Computed values

## initially bare cubic TaN(100), then modified (added Cl: 2.6 per nm²), recoil ejection of Cl from the surface, primary knock-on atom Cl in the topmost position, 1 Cl–Ta bond to the slab, directed along the normal toward vacuum, 0.77 nm² cell, 0 K
RPBE on r²SCAN geometries results
remark: not checked against measurements
ΔE for removal of neutral Cl to infinity (all atoms frozen): 4.18 eV

## HF-dosed α-cristobalite SiO$_2$(101) (4.9 nm⁻² HF on a surface with 4.9 nm⁻² F), recoil ejection of H from the surface, kick along the outward normal to the H atom and not to its ligands, which has 1 H-F bond to the surface or its ligands and lies 1.16 Å below the highest atom, 1.63 nm² cell at 0 K
HSE06 on r²SCAN geometries results
remark: not checked against measurements
ΔE for removal of neutral H to infinity (all atoms frozen): 6.51 eV